indium monophosphide (InP) (F-43m, #216), in hydrostatic tension by r2SCAN => In-P bond length (most elongated bond) at an average linear strain of 0% 2.558 Å, In-P bond length (most elongated bond) at an average linear strain of 0.8% 2.578 Å, In-P bond length (most elongated bond) at an average linear strain of 2% 2.609 Å, In-P bond length (most elongated bond) at an average linear strain of 4% 2.660 Å, In-P bond length (most elongated bond) at an average linear strain of 6% 2.711 Å, In-P bond length (most elongated bond) at an average linear strain of 8% 2.762 Å